DFT results

crystal; space group; system; method; remark; result; experiment
RhCoCu2Al6; P3m1; -; r2SCAN; -; "lattice constant a 4.073 Å; lattice constant c 10.06 Å; density 5.181 g/cm³; mean distance to the nearest neighbour 2.442 Å; shortest distance between two atoms 2.340 Å"; -
Nb3Cr; Fm-3m; Ti atom occupying a Cr lattice site (Ti_Cr), 1/8 substitution; r2SCAN; -; "lattice constant a 6.416 Å; mean distance from the doped site to its 8 nearest neighbours 2.847 Å; change in volume per atom 1.074 %"; -
HfSnSe4; P-3m1; -; rev-vdW-DF2; -; "lattice constant a 3.799 Å; lattice constant c 12.34 Å"; -
Ba2CaRuO6; I4/m; -; PBEsol; not the ground state; "lattice constant a 5.845 Å; lattice constant c 8.310 Å"; -
Cu2TlAlSe4; I-4; -; r2SCAN; -; "lattice constant a 5.739 Å; lattice constant c 11.47 Å"; -
Ni5Al2Ge; C2/m; Cu substituting for Al, 1 in 8; r2SCAN; -; "lattice constant a 5.184 Å; lattice constant b 5.183 Å; lattice constant c 7.243 Å; mean distance from the doped site to its 12 nearest neighbours 2.516 Å; change in volume per atom -0.614 %"; -
Ti3Cu4; I4/mmm; -; r2SCAN; -; "lattice constant a 3.114 Å; lattice constant c 19.78 Å"; a = 3.13, c = 19.94 Å (tetragonal)
ordered Mg0.375Cd0.25Zn0.375O; P3m1; -; r2SCAN; -; "lattice constant a 3.313 Å; lattice constant c 21.62 Å"; -